Crystal; System; Method; Remark; Result
low-cristobalite SiO2(101) carrying 4.9 single (Q³) SiOH groups per 100 Å²; "reaction O-AlH2(NMe3)* + NH3 → O-AlH(NH2)(NMe3)* + H2 (co-reactant's ligand exchange; following O-H* + AlH3(NMe3) → O-AlH2(NMe3)* + H2; the grafted Al is bonded to one O of the surface), 1.63 nm² supercell"; r²SCAN+rVV10; -; "ZPVE correction to ΔE‡ referenced to the adsorbed reactants -0.05 eV; ΔZPE (separated reactants → transition state) 0.05 eV; ΔZPE of adsorption prior to reaction 0.10 eV; ΔZPE (separated reactants → separated products) -0.13 eV"
diamond(100)-(2×1), with one H on each dimer atom; etch step (*C)2(*CH)CH + HCl(g) → (*C)2(*CH)CCl + H2(g) (HCl replacing H), 1.01 nm² cell; r²SCAN+rVV10; -; "barrier ZPE correction (referenced to the adsorbed initial state) -0.17 eV; ΔZPE (separated reactants → TS) -0.16 eV; zero-point vibrational energy (ZPVE) correction to the pre-reaction adsorption energy 0.01 eV; ΔZPE of reaction (isolated reactants to isolated products) -0.19 eV"
clean GaAs(001)-β2(2×4); reaction Si2H6(g) → SiH3* + SiH3* (dissociative adsorption) at the two atoms of one dimer (bare As and bare As), top dimer, 2.55 nm² surface cell; r²SCAN+rVV10; -; "zero-point vibrational contribution to the activation energy out of the adsorbed precursor state -0.02 eV; ZPE(TS) − ZPE(separated reactants) -0.01 eV; zero-point vibrational energy (ZPVE) correction to the adsorption energy of the reactant before it reacts 0.01 eV; ZPE(product) − ZPE(separated reactants) 0.02 eV"
bare TiN(100); "etch step *NH2 + *NH → *N + NH3(g) (NH3 forming from NH2 and a neighbouring NH; once the site has reacted with 3 HBr), 1.16 nm² cell"; r²SCAN+rVV10; "the initial surface may have a lower form; the reference surface relaxed to a lower form; the saddle covers only a later part of the step"; ΔZPE of the barrier -0.11 eV